Computed values

1. ZnGaInO₄ [P2/m, monoclinic], Ga-site vacancy adjacent to Zn-site Mg, Ga and Zn ordered in rows, charge -3, atom: Mg with 5 O at 1.96 to 2.06 Å, part of the defect: HSE06 ΔSCF on r2SCAN geometries (remark: such values missed their lab check, which had only other elements; the frozen core may make Mg's shifts 10 to 20% too large) core-level Mg 2p binding-energy shift (relative to Mg on Zn's site at charge 0) -1.43 eV
2. B1 MgO, H interstitial, charge +1, atom: Mg with 1 H at 1.93 Å and 6 O at 1.97 to 2.29 Å, 1.9 Å from the defect: HSE06 ΔSCF on r2SCAN geometries (remark: such values missed their lab check, which had only other elements; the frozen core may make Mg's shifts 10 to 20% too large) core-level Mg 2p binding-energy shift (relative to the perfect crystal) 0.67 eV